Calculated properties

At the WC level, tin at the palladium position (SnPd) in Pd3Te8 [R-3] (1 in 9) (remark: doubtful: it includes the strain energy of another functional's geometry) shows a substitution energy of 1.02 eV.
According to HSE, the Tl6SePo2 (100) surface [C2/m] (8.9 Å film) (remark: doubtful: it includes the strain energy of another functional's geometry) has a surface energy of 0.11 J/m2.
At the LDA level, the ordered AlP0.4As0.6 (100) surface [C2] (4.4 Å film) (remark: doubtful: it includes the strain energy of another functional's geometry) shows a surface energy of 1.64 J/m2.
According to r²SCAN, the Mg3SSe2 (100) surface [Immm] (7.6 Å film) has a theoretical band gap of 2.07 eV.
At the GGA-PBEsol level, Cu3ScIn2O6 [C2/m] shows a formation energy of -1.55 eV/atom.
At the HSE level, the neutral oxygen vacancy (VO) (site 4 of 5) in Na3LiWO5 [P-1] (40-atom cell) shows a theoretical widest gap near the Fermi level of 2.895 eV and a theoretical gap between filled and empty levels of 2.201 eV.
At the r²SCAN+SOC level, the Sr3In4Ga2 (010) surface [C2/m] (9.7 Å film) shows a work function of 3.62 eV.
According to r²SCAN+D3(BJ), Zr4O4TeS3 [Cm] has a mean distance from Te to its 16 nearest neighbours of 3.257 Å and a mean distance from S to its 16 nearest neighbours of 3.164 Å.
At the r²SCAN+rVV10 level, ordered RbAgCd0.5Hg0.5Se2 [C222] shows a theoretical band gap of 0.68 eV.
At the TASK level, a 2D sheet of FeWO4Cl [P4/nmm] (2 layers) (remark: not the ground state) shows an electron affinity of 6.43 eV.
At the SevenNet-0 (machine-learned potential) level, TiCoAl [Cmcm] shows a shear modulus (Hill average) of 48.44 GPa, a Young's modulus (Hill average) of 132.2 GPa, a Poisson's ratio (Hill average) of 0.364, a longitudinal speed of sound in a polycrystal of 6.462 km/s, a transverse speed of sound in a polycrystal of 2.985 km/s and an elastic Debye temperature of 419.2 K.
At the HSEsol level, a 2D sheet of CaI2 [R-3m] (1 layer) shows a theoretical smallest direct gap of 5.506 eV.